Simulation summary

Compound  Case  Functional  Remark  Energy of the substitutional Th above the most stable state of Th there [eV]  Energy of the pair of substitutional Th and a vacancy on Ir sites above the most stable state of Th there [eV]  Energy of the Th interstitial or interstitialcy above the most stable state of Th there [eV]
Th diffusion along the coincidence interface of Ir(111) with two sheets of graphene  lattice-matched at 13:16 surface cells with a 13.9° twist, mismatch strain of -0.5% and -0.5% taken up by graphene  rev-vdW-DF2  the same calculation in r2SCAN missed its lab check; an idealized interface  0.00  1.17  1.06